- O-covered Ge(100) at 18.8 O atoms/nm², starting from the clean p(2×2) buckled-dimer surface, 1.28 nm² cell: HSE06//r²SCAN+rVV10 (remark: a rebuilt layer, which a real surface needn't reach; r2SCAN+rVV10 missed its lab check on level shifts) ΔE_vac vs. the unmodified surface (referenced to the potential deep in the slab) 1.15 eV